compound & system & method & remark & result \\
\hline
Cr at the Σ5 (210)[001] symmetric tilt grain boundary in fcc Cu & substituting on the most compressed Cu site, one solute atom per 0.86 nm² & r2SCAN meta-GGA & this method missed its lab check & E$_{seg}$ relative to a substitutional site in bulk Cu (negative if bound) 0.05 eV \\
Nb at the coincidence interface of Cu(111) with Ta-terminated WC-type TaN(0001) & substituting on the most open Cu site, one solute atom per 0.66 nm², matched at 4:3 surface cells, rotated by 30°, TaN strained by -0.6% and -0.6% & r2SCAN meta-GGA & not checked against measurements; an idealized interface, with no sites tried inside the TaN & E$_{seg}$ relative to a substitutional site in bulk Cu (negative if bound) -0.77 eV \\
V at the Cu(111)/TiN(111) coincidence interface with Ti-terminated TiN & A = 0.66 nm² per solute, coincidence lattice of 4:3 surface meshes, azimuthal rotation 30°, TiN strained by -2.4% and -2.4% & RPBE & not checked against measurements; an idealized interface, with no sites tried inside the TiN & minimum segregation energy over all sites, relative to a substitutional site in bulk Cu (negative if bound) -0.38 eV \\
F segregant at the Al-terminated Cu(111)/α-Al$_{2}$O$_{3}$(0001) coincidence interface & A = 0.72 nm² per solute, coincidence lattice of 13:4 surface meshes, azimuthal rotation 13.9°, Al$_{2}$O$_{3}$ strained by -4.2% and -4.2% & DFT (PBEsol) & not checked against measurements; an idealized interface, with no sites tried inside the Al2O3; the cell's two interfaces act on each other across the thin layer & minimum segregation energy over all sites, relative to a substitutional site in bulk Cu (negative if bound) -2.15 eV \\
F at the coincidence interface of Cu(111) with C-terminated 3C-SiC(-1-1-1) & one solute atom per 0.72 nm², matched at 13:9 surface cells, rotated by 13.9°, SiC strained by -1.4% and -1.4% & RPBE & not checked against measurements; an idealized interface, with no sites tried inside the SiC & minimum segregation energy over all sites, relative to a substitutional site in bulk Cu (negative if bound) -0.54 eV \\
Sc segregant at the coincidence interface between Cu(111) and β-Si$_{3}$N$_{4}$(0001) & solute at the most open of the Cu sites, 0.50 nm² of interface per solute, matching 9:1 surface unit cells, rotated 0°, Si$_{3}$N$_{4}$ at -0.3% and -0.3% strain & r2SCAN meta-GGA & not checked against measurements; an idealized interface, with no sites tried inside the Si3N4; the solute relaxes over 1 Å off that site & E$_{seg}$ relative to a substitutional site in bulk Cu (negative if bound) -1.04 eV \\
Si at the Cu(111)/Al-terminated wurtzite AlN(0001) coincidence interface & substituting on the most compressed Cu site, one solute atom per 0.72 nm², matched at 13:9 surface cells, rotated by 13.9°, AlN strained by -2.2% and -2.2% & r2SCAN meta-GGA & not checked against measurements; an idealized interface, with no sites tried inside the AlN & E$_{seg}$ relative to a substitutional site in bulk Cu (negative if bound) 0.05 eV \\
tungsten at the coincidence interface joining the (111) face of copper to the tantalum-terminated (0001) face of trigonal Ta$_{2}$N & A = 0.72 nm² per solute, coincidence lattice of 13:9 surface meshes, azimuthal rotation 13.9°, Ta$_{2}$N strained by -1.2% and -1.2% & r2SCAN meta-GGA & not checked against measurements; an idealized interface, with no sites tried inside the Ta2N & minimum segregation energy over all sites, relative to a substitutional site in bulk Cu (negative if bound) -1.13 eV \\